First-principles data

compound, symmetry, case, method, remark, result, observed
tetragonal Cd1 Hg2 Te4 Zn1, "P-4m2, no. 115", "biaxial ε∥ = -1%, (110) plane", PBEsol, without LO-TO splitting, highest-frequency Γ mode without LO–TO splitting 173 cm-1, -
monoclinic Fr1 Ga1 S2, "C2/c, no. 15", -, PBEsol, -, formation energy -1.05 eV atom⁻¹, -
rucklidgeite (PbBi2Te4), -, -, rVV10, -, formation energy -0.28 eV atom⁻¹, formation enthalpy -150 kJ/mol
monoclinic Br4 O4 Ti1 Zr1, "C2, no. 5", -, r²SCANh, -, calculated bandgap 3.08 eV, -